Simulation summary

We ran HSE06 on a neutral vacant sulfur site (site 1 of 4) in ordered Sn0.2Ge0.8S0.8Te0.2 [Cm] (supercell size: 30 atoms) and found that its theoretical gap between the highest occupied and lowest unoccupied levels is 0.000 eV.

We ran r²SCAN+rVV10 on a neutral vacant oxygen site (site 2 of 2) in Sc2CoSnO6 [R3] (40-atom host supercell, chemical potentials taken from the elemental phases) and found that its E_f is 5.43 eV.